Simulation summary

Pt4SiGe3 (space group Pm), -2% biaxial strain in the (100) plane
functional: DFT-r2SCAN
length of lattice vector a: 5.886 Å
length of lattice vector b: 3.598 Å
c: 5.979 Å
density ρ: 13.46 g/cm³
mean nearest-neighbor separation: 2.467 Å
smallest first-neighbour distance of platinum: 2.408 Å